Computed values

Formula; Theory; Remark; Energy of the transition state relative to the gas-phase reactant [eV]
loss of one H atom from adsorbed SiH₂I₂ to the Co/Si-terminated CoSi(100) surface, leaving SiHI₂* and H*; RPBE//rev-vdW-DF2; "it probably has a faster way to split; an earlier saddle may be higher"; -0.61